DFT results

At the transition-state theory on rev-vdW-DF2//r2SCAN+rVV10 (no better than guessing on published processes) level, the initial uptake of bis(ethylcyclopentadienyl)ruthenium after the inhibitor 3-hexyne (100 Pa; a layer with a one-molecule gap in each cell wherever it stays) on clean (0001) surface of ruthenium in comparison with amorphous TiO$_{2}$ bearing 4.1 OH per square nanometer (10 Pa precursor partial pressure) (remark: this method missed its lab check on sticking probabilities; first steps on ideal surfaces, not a film's selectivity; one patch of a glass that a learned potential made; this approach missed its lab check on selectivity; uptake on Ru(0001) is rough; uptake on TiO2 is rough) shows a log10 of the uptake rate on Ru(0001) over that on TiO2 (150 °C) of 7.0, a log10 of the uptake rate on Ru(0001) over that on TiO2 (250 °C) of 4.7 and a log10 of the uptake rate on Ru(0001) over that on TiO2 (350 °C) of 3.5.